Calculated properties

## beta-trisilicon tetranitride, Ir_Si, charge -1, spin 1, about Cs symmetry, nucleus: Si with 4 N at 1.66 to 1.75 Å, 3.06 Å from the atom with the most spin, mean of 2 alike
DD-PBE0 on HSE06 geometries results
remark: the ground state is unsure; the isotropic part lacks core polarization
²⁹Si Fermi contact term: -11.5 MHz
silicon-29 dipolar hyperfine coupling constant (A∥ − A_iso)/2: -0.74 MHz

## A-lanthanum(III) oxide, Ge_La-Ge_La, charge -1, spin 1/2, about C1 symmetry, nucleus: Ge with 3 O at 1.78 to 1.82 Å, part of the defect and with the most spin
HSE06 results
remark: this charge is never the stable one; the isotropic part lacks core polarization
⁷³Ge Fermi contact hyperfine interaction: -510 MHz
⁷³Ge axial hyperfine parameter b (defined by A∥ = a + 2b): -19.8 MHz

## Mo substituting for Al at the Σ5 (310)[001] symmetric tilt grain boundary in IrAl with the CsCl structure, preferred segregation site, areal solute density 1/0.85 nm⁻²
r2SCAN results
shortest Mo-Ir distance from the solute: 2.69 angstrom
shortest Mo-Al distance from the solute: 2.78 angstrom
local magnetic moment of the Mo solute from Hirshfeld analysis: 0.00 μ_B
volume of the Voronoi polyhedron around the Mo solute: 16.1 Å³

## thermal ALD of Rh on Rh(111) from [RhCl(CO)2]2, then H2O, doses: 10 Pa for 2 s then 100 Pa for 10 s, with 5 s purges
a mean-field microkinetic model on rev-vdW-DF2 (worse than guessing on published processes) results
remark: this model missed its lab check; the model has no sink for the precursor's carbon, so any that stays limits growth; by-products leave only because the model's crowding weakens their binding; unlimited, CVD-like growth from an endless supply of gas
net GPC (Rh, 400 °C): 230 atoms/nm²

## H interstitial in 1:1:1 (In:Sn:Zn) amorphous In-Sn-Zn oxide, 150-atom model no. 2, EF = E_CBM, chemical potential from ½H2
HSE06 results
remark: a learned potential made the glass; not checked against measurements; includes a lasting rearrangement of the glass
formation energy E_f at the most favorable site for OH with two neighboring trapped electrons at charge -1: -0.16 eV

## amorphous indium-zinc oxide (5:1 In:Zn), In atom (bonded to 6 O; 3.74 Å from the defect) at an O vacancy holding one H (charge +1; as H on metal; the missing O was bonded to 3 In; nearest metals In at 2.0 Å, In at 2.3 Å, In at 2.3 Å, Zn at 3.0 Å and In at 3.4 Å)
r2SCAN results
remark: not checked against measurements; a learned potential made the glass; without the cell's charged background, about 0.2 eV higher per unit of positive charge; with the core hole its sign may differ
In 1s binding energy shift in the initial-state approximation, relative to the In mean in the pristine film: -0.27 eV
initial-state In 1s core-level binding energy shift relative to the same atom in the defect-free structure: 0.11 eV

## Ge(111), with one H on each top Ge atom, etch step (*Ge)3GeCl + HCl(g) → (*Ge)2GeCl2 + *GeH (HCl breaking the Ge-Ge back bond), 1.25 nm² cell
r2SCAN+rVV10 results
remark: not checked against measurements
adsorption energy of the pre-reaction complex (negative if exothermic): -0.23 eV
reaction energy ΔEr (product relative to isolated reactants): 0.47 eV

## sapphire (aluminium oxide), Zr_Al-Zn_Al, charge -1, spin 1/2, about C1 symmetry, nucleus: O with 3 Al at 1.81 to 1.94 Å and 1 Zr at 2.10 Å, 2.1 Å from the atom with the most spin
HSE06 results
Fermi contact hyperfine coupling a_iso of ¹⁷O: 0.87 MHz
anisotropic part b of the ¹⁷O hyperfine interaction (A∥ = a_iso + 2b): -5.58 MHz
eQV_zz/h at the ¹⁷O nucleus: 2.26 MHz
asymmetry of the EFG tensor: 0.36
spin density integrated over the atom's Voronoi cell: 0.063 electrons
site-projected net spin of p character (PAW sphere): 0.013 electrons

## Si0.5Ge0.5(100)-p(2×2) (clean, asymmetric-dimer model), N atom (bonded to 2 H and N, and to Si of the surface) of intact adsorbed N2H4, adsorbate coverage of 0.82 per nm²
HSE06 ΔSCF on r2SCAN+rVV10 geometries results
remark: one random arrangement of the alloy
binding energy Eb of the nitrogen 1s level with respect to the vacuum level of the surface without adsorbates (calibrated to one measured line): 407.00 eV

## amorphous Ga-Zn oxide (Ga:Zn = 1:1), H atom (of a hydroxyl; nearest O at 0.974 and 2.02 Å; its O has Ga at 1.92 Å (which has 4 O), Ga at 1.95 Å (4 O)) at an O vacancy holding two H (charge +2; as one H on metal and a hydroxyl; the missing O was bonded to 2 Ga and 1 Zn; nearest metals Ga at 1.9 Å, Ga at 1.9 Å, Ga at 3.5 Å, Zn at 3.8 Å and Ga at 3.8 Å)
HSE06 on r2SCAN geometries results
remark: such values missed their lab check, which had only other elements; a learned potential made the glass; includes a lasting rearrangement of the glass
²H quadrupole coupling constant C_Q: 0.266 MHz
asymmetry ηQ of the quadrupole coupling tensor: 0.10

## tetragonal P42/nmc Hf0.5Zr0.5O2 with Sr substituting 3.12% of the cation sites and charge-compensating vacancies on 1.56% of the O sites, epitaxial constraint: polar phase (111), biaxial strain +2%, orientation of lowest energy for this phase, 1 SQS, Zr16Hf15SrO63
r2SCAN+rVV10 results
remark: the tetragonal cell is distorted, and is tetragonal only on average
mean bond length of strontium atoms: 2.497 angstrom

## amorphous InGaZnO4 with an amorphous SiO2 overlayer, interstitial O (charge -2; 1.6 Å into the amorphous SiO2 from the interface; nearest its centre are O at 0.0 Å, Si at 1.6 Å and Si at 1.7 Å) in a stack
PBEsol on HSE06 geometries results
remark: atoms' shifts narrowly missed their lab check; one small model of the interface; includes a wider rearrangement of the stack; atoms move off their sites
change in initial-state Si 2p binding energy caused by the defect at one atom 1.6 Å from its centre: -1.04 eV
change in initial-state Si 2p binding energy caused by the defect at one atom 1.7 Å from its centre: -1.06 eV
change in O 1s binding energy on introducing the defect (initial-state model, single atom, lower in value of 2 kinds of site 2.4 Å from the defect centre): -1.57 eV
initial-state ΔBE(O 1s) due to the defect (single atom, higher ΔBE of 2 site types 2.4 Å from defect center): -1.39 eV
change in initial-state O 1s binding energy caused by the defect at one atom 2.6 Å from its centre: -0.62 eV
defect-induced O 1s XPS binding energy shift in the initial-state approximation for an atom located 2.7 Å from the center of the defect, ranked 3rd of the 3 types there in descending order of value: -1.20 eV

## reaction MoCp2Cl2* + O* → Mo(cyclo[CCHCHCHCH])CpCl2* + OH* on Mo(110) precovered with 9.1 O per nm², simulation cell of 1.75 nm² in the surface plane
optB88-vdW//rev-vdW-DF2 results
remark: the same calculation in rev-vdW-DF2 missed its lab check on clean surfaces' barriers; the barrier may be far too high, as the path may not begin at the reactant's lowest pose
activation energy relative to the separately adsorbed reactants: 1.83 eV

## Ge3≡Ge• dangling bond near the GeO2/Ge(110) interface, Ge side of interface 2, d = 0.7 Å
HSE06 results
remark: one site in one model; this method failed its lab check on Si and SiC
energy of the 0/-1 charge transition level above the valence-band maximum of germanium: 0.15 eV
(0/-1) charge transition level below the CBM of Ge: 0.52 eV
(0/-1) charge transition level above the VBM of amorphous GeO2: 3.56 eV
trap depth below the conduction band of amorphous GeO2, 0/-1 transition: 1.63 eV

## initially adsorbate-free Cu(111) slab with N added at an areal density of 13.7 nm⁻², recoil ejection of N from the surface, outward normal impulse on an outermost nitrogen atom bound to the surface via 4 copper neighbors, 0.66 nm² simulation cell at 0 K
r2SCAN molecular dynamics results
remark: not checked against measurements; may be off, as the trajectory didn't conserve energy well
outward kinetic energy of escaped nitrogen (estimated, 6.271 eV recoil): 0.07 eV

## AlH(iPr-amd) adsorbed on Al-terminated NiAl(100), iPr-amd: N,N'-diisopropylacetamidinate
rev-vdW-DF2 results
shortest Al(adsorbate)–Al(surface) bond length: 2.50 angstrom
shortest C-Al distance (adsorbate C, surface Al): 2.06 angstrom
shortest N-Al distance (adsorbate N, surface Al): 2.01 angstrom
Al–C bond distance in the adsorbate: 2.50 angstrom
longest C-C bond length in the adsorbate: 1.53 angstrom
Al–N bond distance in the adsorbate: 1.98 angstrom

## reaction Ru(CH2CHCHCH2)(PhEt)* → Ru(CH2CHCHCH)(PhEt)* + H* on Ru(0001), PhEt: ethylbenzene
harmonic transition-state theory on rev-vdW-DF2 results
remark: this method missed its lab check on barriers; a bond is so stretched that an adsorbate may be little more than its pieces
log10 of the forward rate constant in s⁻¹ at 200 °C: 9.0
log10 of the forward rate constant in s⁻¹ at 300 °C: 9.7
log10 of the forward rate constant in s⁻¹ at 400 °C: 10.1

## aluminium nitride, H_i-Zr_Al, charge +1, spin 1/2, about Cs symmetry, nucleus: H with 2 Al at 2.01 Å, 4 N at 2.04 to 2.29 Å and 1 Zr at 2.09 Å, part of the defect and with the most spin
PBEsol on HSE06 geometries results
remark: this charge is never the stable one
isotropic ¹H HFCC a_iso: 870 MHz
axial component b of the ¹H hyperfine tensor (with A∥ = a + 2b): 3.24 MHz
spin density integrated over the atom's Voronoi cell: 0.443 electrons

## clean monoclinic HfO2(-111) surface, gain peak (mostly the antisymmetric deformation of CH3 bonded to Si) in the infrared difference spectrum (after less before, reacting groups only, field normal to the surface, 20 cm-1 line width) of the step SiMe3Cl → SiMe3* + Cl*, lateral cell size 1.3 nm²
r2SCAN+rVV10 results
remark: such values missed their lab check in r2SCAN+rVV10; the product may have lower forms
ω_harm: 1463 cm-1

## the aqueous cleavage of the Si-N bond of SiF3-NHSi(NH2)3 (a cluster model of silicon nitride) by water, 3 further explicit waters, in pure water, associative path
PBE0-D3(BJ)/SMD//B3LYP-D4 results
remark: this method missed its lab check
ΔG(separated reactants → reactant complex) at 25 °C: 5.9 kJ/mol
Gibbs free energy at 25 °C of adduct intermediate Int1 referenced to the infinitely separated reactants: 2.6 kJ/mol
ΔG of the second intermediate vs. separated reactants (adduct, 25 °C): -39.6 kJ/mol
relative Gibbs energy of the third transition state (hydrogen transfer, 25 °C, separated reactants = 0): 5.9 kJ/mol
Gibbs energy ΔG at 25 °C of the third intermediate (an adduct) referenced to infinitely separated reactants: -20.5 kJ/mol
free energy of the fourth transition state (Si–N bond breaking with hydrogen transfer) with respect to the isolated reactants at 25 °C: -8.0 kJ/mol

## one H sitting in an O vacancy of amorphous In-Ti oxide having In:Ti = 5:1, total charge +1, r(H–In)₁ = 1.92 Å, r(H–In)₂ = 2.09 Å, r(H···O) = 2.61 Å to the nearest O
r2SCAN results
remark: a learned potential made the glass; this method's wavenumbers just missed their lab check
highest-frequency H vibrational mode (harmonic): 1331 cm-1
Bader net charge on hydrogen: -0.51 e

## non-crystalline InGaZnO4, reaction In-O + NH3 → In-NH2 + H-O of one molecule with one In-O bond, one representative bond of length 2.19 Å between the attacked In (bound to 6 O) and the departing O (bound to 4 In, at 108°, 112° and 139° to the bond)
PBE0-D3(BJ) on r2SCAN+rVV10 geometries results
remark: barely checked against measurements; a learned potential made the glass; probably about 0.2 eV too low, to judge by coupled cluster on molecules; the search is unsure in glasses with a metal; the attacked bond doesn't fully break
reaction barrier measured from the free molecule and the empty glass: 2.12 eV
activation barrier ΔE‡ referenced to the molecule's most stable precursor state at the bond: 0.98 eV

## HF attack on a Si(OH)3-Ge(GeH3)3 cluster representing SiGe with Si–Ge bond rupture in aqueous medium, plus 3 explicit H2O, etchant conc. 1 M, proceeding associatively
r2SCAN-D4/SMD//B3LYP-D4 results
remark: this method missed its lab check
G(product complex) − G(separated reactants) at 25 °C: -87.0 kJ/mol

## amorphous 2:3:1 indium-gallium-zinc oxide, In atom (bonded to 6 O; 3.47 Å from the defect) at interstitial H (charge -1; as H on metal; nearest metals Ga at 1.6 Å, In at 2.0 Å, Zn at 3.0 Å, Ga at 3.1 Å and In at 3.5 Å)
r2SCAN results
remark: such values missed their lab check, which had only other elements; a learned potential made the glass; usually not the lowest form at this charge; includes a lasting rearrangement of the glass
C_Q(¹¹⁵In): 173 MHz
asymmetry ηQ of the quadrupole coupling tensor: 0.85

## hydrolysis of the Ge–S bond in the GeS2 cluster model GeH2(OH)-SGeH3 by H2O in aqueous solution, associative pathway in pure water, 3 extra explicit H2O
ωB97M-V/SMD//B3LYP-D4 results
remark: this method missed its lab check; the change with temperature is unreliable; rough, as its top isn't a saddle
log10 of the pseudo-first-order Eyring rate constant per bond in s⁻¹ at 80 °C in pure water: -2.3
log10 of the pseudo-first-order Eyring rate constant per bond in s⁻¹ at 160 °C in pure water: -1.1

## oxidative attack of aqueous H2O2, accompanied by the F⁻ ion, on the Ge–Si bond of the SiGe model cluster Ge(SiH3)2(OH)-SiH3, stepwise oxidation by 1 molar preassociated etchant with 3 added explicit waters
r2SCAN-D4/SMD//B3LYP-D4 results
remark: this method missed its lab check; ωB97M-V's barriers for Ge and SiGe are far above those from measured etch rates
largest free energy barrier at 25 °C measured from the reactants or any preceding minimum: 55.0 kJ/mol
log10 of the Eyring rate constant per bond (s⁻¹) at 25 °C and 1 M preassociated etchant: 3.2

## TaN (space group P-62m), dissolved Al, rich limits set by the pure elements or spontaneous vacancies, ignoring other compounds
PBEsol on r2SCAN geometries results
remark: not checked against measurements; may not be converged with the cell's size; this route is in doubt
equilibrium Ea for interstitial diffusion from the ground-state site, Ta-rich: 8.37 eV
equilibrium Ea for interstitial diffusion from the ground-state site, N-rich: 11.06 eV

## wurtzite ZnO with Cd on 8.33% of the cation sites, (0001) film at 0% biaxial strain, one quasi-random Zn44Cd4O48 cell
PBEsol results
remark: not checked against measurements; the gap is narrow, which makes responses unsure
thickness-extensional coupling factor squared, k_t²: 7.4 %

## amorphous indium-zinc oxide (1:1 In:Zn), Zn atom (with a share of the trapped electrons; neighbours O at 1.97, 1.97 and 2.03 Å; nearest metal Zn at 2.77 Å; 1.75 Å from the defect) at an O vacancy with one H 2.3 Å away (charge -1; as H on metal; the missing O was bonded to 1 In and 3 Zn; the metals nearest to the vacant site are In at 1.5 Å, Zn at 1.7 Å, Zn at 1.9 Å, Zn at 2.4 Å and Zn at 3.4 Å)
LAK on r2SCAN geometries results
remark: such values missed their lab check; a learned potential made the glass; it may ionize in a larger cell; metals trap two of the electrons, and in HSE06 such forms are almost never as stable as charge +1
zinc-67 quadrupolar coupling C_Q: -14.3 MHz
asymmetry ηQ of the quadrupole coupling tensor: 0.40

## alpha-quartz silicon(IV) oxide, Li_i-N_O, defect charge -1, electron spin 1/2, point symmetry ~C1
DD-PBE0 on HSE06 geometries results
remark: this charge is never the stable one
total spin population on the Li atoms: 0.00 electrons
total spin population on the N atoms: 0.00 electrons
total spin population on the O atoms: 0.44 electrons
total spin population on the Si atoms: 0.56 electrons

## cleavage of the Si–N bond in the silicon nitride model cluster Si(NH2)2F-N(SiH3)2 by aqueous OH⁻ in the presence of N(CH3)4⁺, associative mechanism, 3 additional explicit waters, preformed etchant complex at 1 mol/L
r2SCAN-D4/SMD//B3LYP-D4 results
remark: this method missed its lab check; the change with temperature is unreliable; ωB97M-V's Si-N barriers are far below those from measured etch rates
log10 of the Eyring rate constant per bond (s⁻¹) at 80 °C and 1 M preassociated etchant: 5.0

## gas-phase oxygen atom transfer (OAT) reaction of Ru(CH2CHCHCH2)(CO)2 with N2O forming RuO(CH2CHCHCH2)(CO)2 and N2
ωB97M-V//ωB97X-D3(BJ) results
ratio of the Eckart tunneling-corrected to the uncorrected rate constant for the highest TS at 100 °C: 1.6
ratio of the Eckart tunneling-corrected to the uncorrected rate constant for the highest TS at 200 °C: 1.3
ratio of the Eckart tunneling-corrected to the uncorrected rate constant for the highest TS at 300 °C: 1.2
ratio of the Eckart tunneling-corrected to the uncorrected rate constant for the highest TS at 400 °C: 1.2